Computed values

When vacancy-assisted diffusion of substitutional K on Ti sites in Ti₂CN (No. 141) (an ordered alloy) is calculated with optB86b-vdW on r²SCAN geometries (remark: the same calculation in r2SCAN missed its lab check; diffusion in real samples may be far faster), the activation energy of diffusion with equilibrium vacancies, referenced to bulk Ti is 9.82 eV.

We ran HSE06 on r²SCAN geometries on a Zn atom (bonded to 4 O; 3.67 Å from the defect) at an O vacancy with one H 2.2 Å away (charge -1; as H on metal; the missing O was bonded to 1 In and 3 Zn; the metals nearest to the vacant site are Zn at 1.5 Å, In at 1.9 Å, Zn at 2.4 Å, Zn at 2.5 Å and Zn at 3.7 Å) in a-InGaZnO (In:Ga:Zn = 2:1:2) (remark: such values missed their lab check; a learned potential made the glass; metals trap two of the electrons, and in HSE06 such forms are almost never as stable as charge +1) and found that its ⁶⁷Zn NMR quadrupolar coupling parameter C_Q is -23.2 MHz.

When the silicon nitride wet-etch step in which H2O cleaves the Si-N bond of the model cluster Si(OH)₃-NHSiH₃ in aqueous solution (4 further explicit waters, in pure water, associative path) is calculated with ωB97M-V/C-PCM//B3LYP-D4 (remark: this method missed its lab check; the change with temperature is unreliable; ωB97M-V's Si-N barriers are far below those from measured etch rates), the log₁₀(k_TST/s⁻¹) per bond (pure H₂O, 80 °C) is -2.2 and the log₁₀(k_TST/s⁻¹) per bond (pure H₂O, 160 °C) is -1.4.

We ran one-shot HSE06 on r²SCAN+rVV10 orbitals and geometries on a freestanding ZrO₂ membrane with (101) faces and 8 cation layers, derived from the monoclinic P21/c polymorph (with 3 H2O taken up on each face per 42 Å² cell) (remark: not checked against measurements; sensitive to the arrangement of H) and found that its ionization potential change ΔI compared with the bare slab (bulk valence band top to vacuum level, both faces averaged) is -0.02 eV.

We ran r²SCAN on r²SCAN+rVV10 geometries on a Cl atom (in Cl5Si2; bonded to Si, and to Al of the surface) of reacted Si2Cl6 (split into Cl5Si2 (on Al) and Cl (on Al)) on adsorbate-free Al(111) (coverage 0.91 per nm²) (remark: other products may be lower) and found that its ground-state QTAIM charge of Cl is -0.80 e, its Bader charge on Cl in the core-hole state, including the charge of the hole is -0.13 e and its ΔN_Bader of the adsorbate (core-hole state minus ground state, overestimates charge transfer) is 0.47.

We ran DD-r²SCAN on a C–Ti defect pair (C_Si–Ti_Si) in β-Si₃N₄ (No. 176) (in its lowest form at each charge) (remark: not checked against measurements) and found that its lowest principal elastic dipole moment at charge 0 (positive sign: defect expands the lattice) is -14.2 eV, its middle principal value of the elastic dipole tensor P_ij at q = 0 (positive = expands the crystal) is -5.4 eV and its P_1 in the 0 charge state (elastic dipole principal values ordered P_1 ≥ P_2 ≥ P_3, positive for dilatation of the crystal) is -2.5 eV.

When an ordered monolayer of the carboxylic acid C13H23F3O2 (R-COOH → RCOO* + ½ H2, R = 12,12,12-trifluorododecyl) on bare Cu(100) substrate (3.16 molecules per nm², 1 per cell) is calculated with r²SCAN+rVV10 on rev-vdW-DF2 geometries (remark: not checked against measurements), the ΔE_rxn per molecule (vs uncoated surface + gas, negative if favourable) is -2.17 eV and the Φ_bare is 4.66 eV.

We ran DFT-HSE06 on a Ba–Ta defect pair (Ba_Hf–Ta_Hf) in monoclinic HfO₂ (No. 14) (charge 0, spin 1/2, about C1 symmetry, nucleus: Hf with 7 O at 2.03 to 2.23 Å, 2.16 Å from the atom with the most spin) (remark: this charge is never the stable one) and found that its Voronoi atomic spin population ρ is -0.007 electrons, its atomic p spin population ρ_p (PAW sphere) is -0.001 electrons and its atomic d spin population ρ_d (PAW sphere) is -0.006 electrons.

When gaseous TiMeCl (name: chloro(methyl)titanium) is calculated with G0W0@ωB97X-D3(BJ)//ωB97X-D3(BJ) (remark: not checked against measurements), the binding energy of occupied level 1, counted from the highest, with levels of like energy grouped is 7.7 eV, the binding energy of occupied level 2, counted from the highest, with levels of like energy grouped is 8.6 eV, the binding energy of occupied level 3, counted from the highest, with levels of like energy grouped is 9.7 eV, the binding energy of occupied level 4, counted from the highest, with levels of like energy grouped is 9.7 eV, the binding energy of occupied level 5, counted from the highest, with levels of like energy grouped is 11.4 eV and the binding energy of occupied level 6, counted from the highest, with levels of like energy grouped is 11.4 eV.

We ran rev-vdW-DF2 on an isolated Co atom on a WS₂ monolayer under 3% in-plane biaxial tensile strain (remark: the same calculation in r2SCAN+rVV10 missed its lab check on metal adatoms) and found that its adatom binding energy relative to the free atom (negative = bound) is -2.603 eV.

When SiH₃SiH₂ on Co/Si-terminated CoSi(100) with 3.4 preadsorbed CH₂CHCH₂ per nm² (1.17 nm² cell) is calculated with r²SCAN+rVV10//rev-vdW-DF2 (remark: the same calculation in rev-vdW-DF2 missed its lab check on clean surfaces; the layer rearranges into a higher form than its reference, and a lower one may exist; the slab's lower magnetic state isn't used), the ΔE_form (ref. SiH₄(g) and H₂(g)) is -1.63 eV and the change in adsorbate binding energy from the clean surface (positive = weakened, negative = strengthened) is 1.17 eV.

We ran transition-state theory with Eckart tunneling on CCSD(T)//ωB97X-D3(BJ) on the reaction of gaseous SiH₂(CH₃)(N(CH₃)₂) with BH₃ to give SiH₃N(CH₃)₂ and BH₂CH₃ (remark: not checked against measurements) and found that its log10 of the high-pressure-limit rate constant (cm³ molecule⁻¹ s⁻¹) at 100 °C is -19.8, its log10 of the high-pressure-limit rate constant (cm³ molecule⁻¹ s⁻¹) at 200 °C is -18.6, its log10 of the high-pressure-limit rate constant (cm³ molecule⁻¹ s⁻¹) at 300 °C is -17.8 and its log10 of the high-pressure-limit rate constant (cm³ molecule⁻¹ s⁻¹) at 400 °C is -17.3.

When an O atom (neighbours Ga at 1.83 Å (which has 4 O), Ga at 1.86 Å (4 O), Zn at 2.09 Å (3 O); 3.44 Å from the defect) at an O vacancy holding one H (charge 0; as H on metal; the missing O was bonded to 1 Ga and 3 Zn; nearest metals Zn at 1.8 Å, Ga at 1.9 Å, Zn at 1.9 Å, Zn at 2.0 Å and Zn at 3.7 Å) in Ga-Zn-O in the amorphous phase (Ga:Zn at. ratio 1:1) is calculated with DFT-r2SCAN (remark: not checked against measurements; a learned potential made the glass; it may ionize in a larger cell; this form is never the stable one in HSE06), the isotropic component of the ¹⁷O hyperfine tensor is -93.0 MHz, the principal ¹⁷O hyperfine coupling constant of smallest magnitude is -86.0 MHz, the principal ¹⁷O HFCC (middle in magnitude) is -86.0 MHz and the principal value of A(¹⁷O) with the largest magnitude is -107 MHz.

We ran LAK on r²SCAN geometries on a Zn atom (with a share of the trapped electrons; neighbours O at 1.98 and 1.98 Å; H at 1.94 Å; nearest metal Ga at 2.49 Å; 1.23 Å from the defect) at an O vacancy holding one H (charge -1; as H on metal; the missing O was bonded to 1 Ga and 2 Zn; nearest metals Zn at 1.2 Å, Zn at 1.8 Å, Ga at 1.9 Å, Zn at 3.3 Å and Ga at 3.8 Å) in low-density a-InGaZnO₄ (ρ = 5.53 g/cm³) (remark: such values missed their lab check; a learned potential made the glass; it may ionize in a larger cell; metals trap two of the electrons, and in HSE06 such forms are almost never as stable as charge +1) and found that its ⁶⁷Zn NMR quadrupolar coupling parameter C_Q is 18.9 MHz and its η_Q is 0.06.

When the protonolysis reaction AlCl₂F(g) + HF(g) → AlClF₂(g) + HCl(g) is calculated with ωB97M-V//ωB97X-D3(BJ) (remark: this method missed its lab check on activation energies; the saddle lies below the separated products), the enthalpy barrier at 298 K with respect to the free reactants on the singlet potential energy surface is -45.3 kJ mol⁻¹.

When a surface O atom (bonded to 3 La, and to Mo of the adsorbate; 0.8 Å below the adsorbate-free surface's top heavy atom) beside intact adsorbed MoO2Cl2 on hydroxylated hexagonal La2O3(0001), with 10.0 OH per nm² (coverage 0.83 per nm²) is calculated with r²SCAN ΔSCF on r²SCAN+rVV10 geometries (remark: its lab check passed, but had no case like this; one of several forms of this termination; the surface is metastable, as it has a lower form; partly dissociated, with a bond stretched by over 18%; the substrate's O line converged slowly; a bond of the surface opens; a little less sure, as it converged slowly), the O 1s core-level shift with respect to the substrate line is 1.78 eV and the O 1s XPS shift due to final-state effects, measured from the substrate's own peak is 0.15 eV.

When an extra Br atom in amorphous Ti37Al27C36 (in one cell, at the most stable site, with nearby atoms Al 2.47, Al 2.76, Ti 2.77, Ti 2.77, Ti 2.87 Å away, without zero-point energy) is calculated with DFT-r2SCAN (remark: not checked against measurements; a site's energy may be too low, if the glass itself settled; a most stable site has a host atom moved to another place, and a lower one may have been missed; a learned potential made the glass), the E_sol (most stable site, per atom, vs. Br₂ gas) is 0.09 eV.

We ran r²SCAN+rVV10 on a single platinum adatom supported on monolayer HfS₂ in the 1T phase and found that its shortest interatomic distance to S at the top of the lowest hopping barrier is 2.22 angstrom, its height above the topmost atom of the clean surface at the saddle point of the lowest-barrier hop is 0.29 angstrom, its Bader charge at the transition state for the most favourable hop is -0.25 e and its magnitude of the Hirshfeld atomic spin population N↑ − N↓ of the adatom at the easiest hop's saddle point is 0.00 μB.

When antipolar orthorhombic (Pbca) HfO2 with Ca on 6.25% of the cation sites and compensating vacancies on 3.12% of the O sites (clamped to the polar phase's (001) plane at -2% biaxial strain, in its own lowest orientation, one quasi-random Hf30Ca2O62 cell) is calculated with DFT (LDA) (remark: not checked against measurements), the energy relative to the polar o-phase (Pca2_1) film is -50.9 meV per formula unit.

When the reaction CH3OH* → CH3* + OH* on Ru(10-15) precovered with 1.2 dmbd per nm² (1.69 nm² cell, dmbd: 2,3-dimethylbutadiene) is calculated with rev-vdW-DF2 (remark: this method missed its lab check on clean surfaces' barriers; the clean surface was searched harder than the layer; the clean surface's cell may differ in width), the transition-state destabilization relative to the clean surface, both energies referenced to the gas (positive = less stable) is 0.17 eV.

We ran DFT-HSE06 on S on O's site next to Sn on Si's site in α-quartz SiO2 (P3221) (charge +3, spin 1/2, about C1 symmetry, nucleus: O with 2 Si at 1.62 Å, 2.86 Å from the atom with the most spin) and found that its atomic p spin population ρ_p (PAW sphere) is 0.014 electrons.

When the reaction CH3CH2I* → C2H5* + I* on Rh(111) precovered with 1.9 (MeCp) per nm² (1.57 nm² cell) is calculated with r²SCAN+rVV10//rev-vdW-DF2 (remark: the same calculation in rev-vdW-DF2 missed its lab check on clean surfaces' barriers; the slab's lower magnetic state isn't used), the transition-state energy relative to the adsorbed reactant is 0.37 eV and the activation barrier for the back reaction starting from separately adsorbed products is 1.82 eV.

When the reaction Ge-Se + H2O → Ge-OH + H-Se of one molecule with one Ge-Se bond in GeSe (amorphous) (lowest found in a search over such bonds) is calculated with r²SCAN+rVV10 (remark: this method missed its lab check on reaction energies; a learned potential made the glass), the energy change on reaction, starting from the free gas and the gas-free glass (negative when favoured) is -0.11 eV.

We ran B3LYP-D4/C-PCM with 12 explicit outer waters on [Mn(C₅H₇O₂)(H₂O)₄]2+ in water (octahedral, quintet, ligand bound by 2 carbonyl O; ligand, in any protonation state: acetylacetonate) and found that its ⟨r(Mn–O_carbonyl)⟩ is 1.907 angstrom, its average Mn–OH₂ bond length is 2.100 angstrom, its count of donated hydrogen bonds to outer-sphere water is 7 and its number of hydrogen bonds accepted from outer-sphere water molecules is 2.

When Ru incorporated on the Zn sublattice in wurtzite ZnO (No. 186) (net spin 5 μB at charge +1 and 4 μB at charge 0) is calculated with DFT-r2SCAN (remark: one charge would lose its carrier to a band; such energies were too low in their lab check), the vertical optical transition energy for electron ionization at q = 0 is 0.63 eV and the vertical luminescence energy for valence-band hole capture, initial defect charge 0 is 0.63 eV.

When an Al–Pt defect pair (Al_Si–Pt_Si) in diamond cubic Si (No. 227) (net spin 1 μB at charge 0 and 0 μB at charge -1) is calculated with DFT-r2SCAN (remark: the spin is unsure; such values missed their lab check), the emission FWHM at 0 K for electron capture in charge state 0 is 0.10 eV and the emission bandwidth at 0 K for hole capture by a center of charge -1 is 0.09 eV.

We ran RPBE//r²SCAN+rVV10 on I adsorbed on clean Ge(100)-p(2×2) with tilted dimers, 1.6 atoms/nm² (1.28 nm² cell) (remark: r2SCAN+rVV10 missed its lab check on level shifts) and found that its ΔV_vac relative to the unmodified surface, referenced to the bulk-like potential in the slab interior is 0.39 eV.

We ran r²SCAN on HSE06 geometries on a C–Ti defect pair (C_O–Ti_Hf) in HfZrO₄ (No. 7) (polar orthorhombic phase, Hf and Zr in alternate (001) planes, charge +1, spin 1/2, on the O site with 2 Hf and 1 Zr at a mean 2.11 Å, about C1 symmetry, nucleus: O with 2 Zr at 2.00 to 2.08 Å and 1 Ti at 2.33 Å, 2.64 Å from the atom with the most spin) (remark: this charge is never the stable one; in a test radical the isotropic part was over 25% off the all-electron value) and found that its isotropic hyperfine parameter a for ¹⁷O is -14.5 MHz and its A_dip(¹⁷O) (A∥ = A_iso + 2A_dip) is -4.42 MHz.

When MoF₅ on CO-precovered Mo(110) (10.7 CO/nm²) (1.12 nm² cell) is calculated with optB88-vdW//rev-vdW-DF2 (remark: the same calculation in rev-vdW-DF2 missed its lab check on clean surfaces; an adsorbed state may be short-lived; it may split as it lands; it binds differently on the clean surface), the change in adsorbate binding energy from the clean surface (positive = weakened, negative = strengthened) is 2.72 eV.

We ran DFT-HSE06 on a Si atom (bonded to 3 Si at 2.35 to 2.44 Å; 0.0 Å from the defect's centre; 0.5 Å into the Si from the Si/SiO2 interface at the channel's upper face) at a Si dangling bond (backed by three Si) (charge 0; spin moment 1 μB; 0.5 Å into the Si from the Si/SiO2 interface at the channel's upper face) in a stack of Al₂O₃/SiO₂ gate stack on Si(001) (remark: one small model of the interface) and found that its ground-state intrinsic atomic orbital charge q_IAO of Si is -0.04 e.

We ran r²SCAN + SOC + Boltzmann transport on WPt2 (Immm) (remark: the same calculation in r2SCAN missed its lab check) and found that its electron-phonon resistivity at 373 K along [100] is 13.1 μΩ-cm, its phonon-limited electrical resistivity along b at 373 K is 28.5 μΩ-cm, its electrical resistivity due to phonon scattering at 373 K, current along c is 65.2 μΩ-cm and its phonon-limited electrical resistivity at 373 K, averaged over directions is 23.6 μΩ-cm.

When a N–Se defect pair (N_As–Se_As) in zinc-blende GaAs (charge 0, spin 1/2, about Cs symmetry, nucleus: Ga with 1 N at 2.04 Å, 2 As at 2.50 Å and 1 Se at 2.70 Å, with the most spin) is calculated with r²SCAN on HSE06 geometries (remark: this charge is never the stable one; the cell is far too small for this state), the Voronoi atomic spin population ρ is 0.086 electrons.